1. Pd5S2 (C2/c), (001) surface, 5.3 Å film: PET-OMAD-S (machine-learned potential) specific surface energy 0.81 J/m²
2. tetragonal Ga$_2$LaNiRh (P4/nmm, #129), (100) slab, 8.5 Å slab: BEEF-vdW calculated E$_{gap}$ 0.00 eV
3. tetragonal Ag$_3$Ta (P4/mmm, #123): MN12-L density of states within about 0.4 eV of the Fermi energy 0.562 states/eV per atom
4. rhombohedral AgMg$_4$Pt$_2$ (R$\bar{3}$m, #166), (10$\bar{1}$1) slab, 11.5 Å slab: HSEsol calculated E$_{gap}$ 0.00 eV
5. monoclinic MoNbS$_2$Se$_2$ (C2/m, #12), nanosheet, layer number N = 1: rVV10 density of states within about 0.2 eV of the Fermi energy 0.616 states/eV per atom
6. orthorhombic B$_2$CoMn$_2$ (Cmmm, #65), substitutional Ni impurity at the Co site (NiCo), 1 out of 6: optPBE-vdW density of states within about 0.4 eV of the Fermi energy 0.722 states/eV per atom, spin polarization near the Fermi level -15.14 %, M$_{tot}$ per cell 32.81 μB, largest local spin magnetic moment μ$_{spin}$ 2.229 μB
7. orthorhombic O$_9$Pb$_3$TiZr$_2$ (Amm2, #38), substitutional Sb impurity at the Zr site (SbZr), 1 out of 4: DFT (r2SCAN) a-axis length 12.15 Å, unit-cell parameter b 5.853 Å, cell parameter along the c axis 5.953 Å, ⟨d$_{NN}$⟩ (dopant site, 6-fold coordination) 2.102 Å, relative change in mean atomic volume -0.035 %
8. hexagonal Mg$_9$Si$_5$ (P6$_3$/m, #176): MS-PBEl (remark: doubtful: it includes the strain energy of another functional's geometry) enthalpy of formation -0.10 eV atom⁻¹